First-principles data

PdZnIn4 (P4/mmm) was studied in rSCAN, where its density of states within about 0.2 eV of the Fermi level equals 0.355 states/eV per atom.

Within PET-OMAD-S (machine-learned potential), the W-V-Pd compound WVPd$_{4}$ (P4/mmm) is found to have an elastic constant C44 of 103.1 GPa, a Poisson's ratio (Hill average) of 0.318, a longitudinal speed of sound in a polycrystal of 5.063 km/s, a transverse speed of sound in a polycrystal of 2.618 km/s and an elastic Debye temperature of 358.7 K.

the Cd-Y-Al compound CdYAl (P6$_{3}$/mmc) was studied in HSE06 hybrid DFT, where its calculated band gap equals 0.00 eV.

Within HSE06 hybrid DFT, AgSi$_{2}$P$_{3}$ (Imm2) is found to have a calculated band gap of 0.38 eV.

V$_{4}$C$_{2}$AsP$_{3}$ (Pm) was studied in rVV10, where its mean distance from As to its 3 nearest neighbours equals 2.557 Å and its mean distance from P to its 3 nearest neighbours equals 2.438 Å.

Within HSE06 hybrid DFT, MgSiF6 (Fm-3m) is found to have a calculated smallest direct gap of 9.997 eV.

the Ag-Ga compound AgGa$_{3}$ (P4/mmm) was studied in GGA-PBEsol, where its bulk modulus equals 72 GPa.

Al$_{2}$Se$_{2}$Te (I4$_{1}$md) (-4.5% [100] uniaxial strain) was studied in HSE06 hybrid DFT, where its calculated smallest direct gap equals 3.167 eV.

Zn$_{2}$GeO$_{4}$ (I$\bar{4}$2m) was studied in evGW0@r²SCAN, where its calculated smallest direct gap equals 4.779 eV. Measurements on Zn2GeO4 (R-3) find a band gap of 4.68 eV.

Within WC, the Ba-Au compound BaAu$_{5}$ (P6/mmm) is found to have a density of states within about 0.4 eV of the Fermi level of 0.400 states/eV per atom and a highest zone-centre vibration of the computed cell of 171.7 cm⁻¹.

Within GGA-PBEsol, KNaSr2Br6 (R3) is found to have a calculated smallest direct gap of 4.455 eV.

the Ca-Hf-Ni compound CaHfNi$_{2}$ (P4/mmm) was studied in AM05, where its formation energy equals -0.26 eV/atom.

Within r2SCAN meta-GGA, Ca$_{3}$STe$_{2}$ (P$\bar{3}$m1) (using the Sr$_{3}$STe$_{2}$ cell parameters) is found to have a mean distance to the nearest neighbour of 3.216 Å and a mean distance from the Ca site to its 6 nearest neighbours of 3.247 Å.

Ca2SrTi2O7 (I4/mmm) was studied in r²SCAN+D3(BJ), where its hole mass (harmonic mean over directions) equals 1.279 m_e.

RbKLi$_{2}$Se$_{2}$ (rubidium potassium lithium selenide) (P4mm) (+3% (110) biaxial strain, out-of-plane dimension fixed) was studied in r2SCAN meta-GGA, where its energy relative to the unstrained cell equals 7.838 meV/atom and its mean in-plane stress, positive in tension equals 1.492 GPa.

Within SevenNet-0 (machine-learned potential), HfSi$_{4}$C$_{5}$ (P3m1) (remark: doubtful: the cell is unstable against strain in DFT) is found to have an elastic constant C44 of 44.58 GPa and a Poisson's ratio (Hill average) of 0.330.